{"compound": "a free-standing (110) film of 4 cation layers cut from tetragonal (P42/nmc) ZrO2", "system": "indexed on a 3.6 × 3.6 × 5.2 Å cell, bare, held to its symmetry", "method": "one-shot HSE06 on r2SCAN+rVV10 orbitals and geometries", "remark": "not checked against measurements; keeps its phase only while its symmetry is held; the k-mesh can miss a band edge", "ionisation energy I (mean of top and bottom faces) [eV]": 8.11, "Eea averaged over the two sides [eV]": 3.41, "calculated E_gap (counting any surface states) [eV]": 4.7}
{"compound": "slab model of the antipolar orthorhombic Pbca Hf₀.₅Zr₀.₅O₂ (100) surface (free-standing, 6 cation layers)", "system": "bare 1×2 slab, Hf and Zr on alternating cation planes, indices based on a 10.0 × 5.2 × 5.1 Å unit cell", "method": "HSE06 on r2SCAN+rVV10 geometries", "remark": "not checked against measurements; the k-mesh can miss a band edge", "ionisation energy I (mean of top and bottom faces) [eV]": 8.12, "Eea averaged over the two sides [eV]": 2.88, "calculated E_gap (counting any surface states) [eV]": 5.2}
{"compound": "slab model of the antipolar orthorhombic Pbca HfO₂ (011) surface (free-standing, 5 cation layers)", "system": "10.0 x 5.2 x 5.0 Å reference cell for hkl, uncovered surfaces", "method": "r2SCAN+rVV10", "remark": "the same calculation in HSE06 missed its lab check; it may have no barrier to the lower form; only metastable; the k-mesh can miss a band edge", "E_vac − E_VBM(bulk) averaged over both surfaces [eV]": 6.99}